DFT results

With revPBE0, we obtain for MgSnF<sub>6</sub> in No. 225 a theoretical minimum direct band gap of 8.366 eV. With DFT (PBEsol), we obtain for Ba<sub>2</sub>ScNbO<sub>6</sub> in No. 38 (under biaxial strain of -4.5% in the (010) plane) (remark: doubtful) a mean high-frequency relative permittivity of 5.316 and an orientationally averaged refractive index in the long-wavelength limit of 2.305. With rVV10, we obtain for C<sub>6</sub>H<sub>2</sub>Cl<sub>4</sub> in No. 14 a m<sub>h</sub>* (harmonic average over directions) of 2.485 m_e. With DFT (PBEsol), we obtain for Hf<sub>2</sub>Zr<sub>2</sub>CN<sub>3</sub> in No. 166 an E<sub>form</sub> of -1.73 eV/atom. Calculations on Nb<sub>4</sub>P<sub>5</sub> in No. 87 with DFT-LDA yield a mean density of states in a window of roughly ±0.2 eV centred on E<sub>F</sub> of 0.573 states/eV per atom. With MACE-MPA-0 (machine-learned potential), we obtain for TiRh<sub>4</sub>In<sub>3</sub> in No. 139 (remark: doubtful: it relaxed to a cell whose proportions differ from the given one's by over 8%; without LO-TO splitting) a maximum zone-center phonon frequency (no LO-TO splitting) of 206 cm-1. With mBJ, we obtain for ScHf2NbO8 in I-4m2 (on the lattice of AlHf2NbO8) a conduction-band effective mass of 1.41 m_e. Calculations on HfZr2Pt4Bi4 in I-42m with HSE06 hybrid DFT yield a lattice parameter a of 6.486 Å, a lattice parameter c of 12.67 Å, a mass density of 12.32 g/cm^3, an average nearest-neighbor distance ⟨d<sub>NN</sub>⟩ of 2.735 Å, a smallest first-neighbour distance of zirconium of 2.755 Å and a longest Zr–X distance (X = first-shell neighbor) of 2.755 Å. With HSE06+D3, we obtain for C<sub>10</sub>H<sub>16</sub>O<sub>5</sub> in No. 1 (pressurized to 2 GPa) a volume per atom of 7.3 Å³/atom. With HSE06+BSE, we obtain for Mg2TeSO8 in P-4m2 a binding energy E<sub>b</sub> of the lowest-energy direct exciton of 3.563 eV and an E<sub>opt</sub> (first bright exciton) of 2.833 eV. With r2SCAN meta-GGA, we obtain for Hf<sub>6</sub>RhPb<sub>2</sub> in No. 189 a mean density of states in a window of roughly ±0.2 eV centred on E<sub>F</sub> of 0.706 states/eV per atom. With DFT-LDA, we obtain for InGa<sub>3</sub>Al<sub>3</sub>P<sub>7</sub> in No. 160 a volume per atom of 20.5 Å³/atom.